Calculated properties

| crystal | case | theory | average distance between the defect N atom and 4 neighboring Sc atoms [Å] | net μ_spin [μ_B] |
|---|---|---|---|---|
| cubic scandia | N-for-O substitution (N_O), charge -1, C1 symmetry | r²SCAN | 2.068 | 0 |